DFT results

GGA-PBEsol predicts that a film, in (110) orientation, of Nb₄W₃Mo₄ (around 9 Å in thickness, indices relative to the ordered structure's axes, outermost W exchanged for Co) has a magnetic moment of 0.07 μB/atom.
HISS predicts that SrMnF₆ (R3̄m) has a magnetic moment of 0.38 μB/atom.
optB88-vdW predicts that a (100)-oriented surface of SrMn₂C₂ (I4/mmm) (5.3 Å thick layer) has a magnetic moment of 0.56 μB/atom.
GGA-PBEsol predicts that a (110)-oriented surface of CoPtCu (I4mm) (11.3 Å thick layer) has a magnetic moment of 0.72 μB/atom.
GGA-PBEsol predicts that MnCoFe₆Ni₁₆ (Cmmm) has a magnetic moment of 1.27 μB/atom.
r²SCAN predicts that a (100)-oriented surface of PdFeOTe (P4/nmm) (5.8 Å thick layer) has a magnetic moment of 0.88 μB/atom.
r²SCAN predicts that FeCoRu₂Ga₄ (I4mm) (remark: doubtful) has a magnetic moment of 0.24 μB/atom.
GGA-PBEsol gives CsFeI₂Br (C2/m) a magnetic moment of 0.80 μB/atom.
HISS predicts that a (110)-oriented surface of RuFe₂Al₃ (P4/mmm) (8.2 Å thick layer) (remark: doubtful: the cells may be in different spin or electronic states, so their differences needn't come from the stated change) has a magnetic moment of 0.96 μB/atom.
GAM gives KPrTe₄ (P4/nbm) a magnetic moment of 0.37 μB/atom.
MGGAC predicts that a (112̄0)-oriented surface of FeIr₂ (P3̄m1) (6.7 Å thick layer) has a magnetic moment of 1.25 μB/atom.
TASK predicts that a 2D sheet of Mg₂VBr₆ (C2/m) (1-layer slab) has a magnetic moment of 0.33 μB/atom.
r²SCAN gives CoNi3 (I4/mmm) a magnetic moment of 1.03 μB/atom. Measurements on Co0.25Ni0.75 (alloy, fcc, Fm-3m) find a saturation moment per atom of 0.876 μB (298 K).
LDA gives the (10-10) surface of UCuGa (P63/mmc) (15.8 Å film) a magnetic moment of 0.68 μB/atom.
r2SCAN+rVV10 gives a 2D sheet of Mg₂CoBr₆ (P3̄1m) (2-layer) a magnetic moment of 0.33 μB/atom.
HSE12 predicts that a (100)-oriented surface of Cs₂IrCl₄Br₂ (I4/mmm) (14.8 Å thick layer) has a magnetic moment of 0.11 μB/atom.
r²SCAN gives a (110)-oriented surface of CrTaC₂ (P4/mmm) (10.8 Å thick layer) a magnetic moment of 0.60 μB/atom.
GGA-PBEsol predicts that V₂Sn₃Te₁₀ (C2/m) has a magnetic moment of 0.10 μB/atom.
GGA-PBEsol predicts that a (100)-oriented surface of EuCu₂Si₂ (I4/mmm) (4.0 Å thick layer) has a magnetic moment of 1.40 μB/atom.
HSE06 gives a 2D sheet of RhMnSe₄ (P2/m) (2-layer) a magnetic moment of 0.40 μB/atom.
HSE06 gives a film, in (112̄0) orientation, of Co₃Cu (approximately 7 Å thick, {110} in cubic notation) a magnetic moment of 1.50 μB/atom.
r²SCAN gives HfTiAu₁₀Zn₈ (I4/mmm) (remark: doubtful: two programs disagree under PBEsol) a magnetic moment of 0.08 μB/atom.
GGA-PBEsol gives a (100)-oriented surface of MnFe₇ (Cmmm) (4.2 Å thick layer) (remark: doubtful) a magnetic moment of 2.54 μB/atom.
HSE06 predicts that AgSnMnTe3 (P21/m) has a magnetic moment of 0.67 μB/atom.
HSE06 gives CsVP₂S₇ (C2) a magnetic moment of 0.18 μB/atom.
HSEsol gives Fe2Pd7 (Fmmm) a magnetic moment of 1.04 μB/atom.
HSE06 predicts that the (110) surface of PdCrO4 (I41md) (4.5 Å film) has a magnetic moment of 0.00 μB/atom.
GGA-PBEsol predicts that MoFe4 (I4/mmm) has a magnetic moment of 1.69 μB/atom.
GGA-PBEsol gives the (110) surface of Cs2Ni3S4 (Fmmm) (5.0 Å film) a magnetic moment of 0.22 μB/atom.
r²SCAN gives the (100) surface of EuZn2Sn2 (P4/nmm) (6.8 Å film) a magnetic moment of 1.39 μB/atom.
TM predicts that L10 CoNi (P4/mmm) has a magnetic moment of 1.21 μB/atom. Experiment gives CoNi (Fm-3m) a saturation moment per atom of 1.2 μB (extrapolated to 0 K and infinite field, magnetic induction).
HSE06 predicts that the (100) surface of BaFeP (P4/nmm) (5.7 Å film) has a magnetic moment of 0.97 μB/atom.